Calculated properties

SnGeSe4 (space group P1) was studied in WC (remark: doubtful: it includes the strain energy of another functional's geometry), where its mixing enthalpy with respect to Fdd2 GeSe2 and Fdd2 SnSe2 equals 3.917 meV atom⁻¹. Ge5 Se12 Sn1 (space group C2) was studied in PBEsol, where its mixing enthalpy with respect to Fdd2 GeSe2 and Fdd2 SnSe2 equals -2.385 meV atom⁻¹.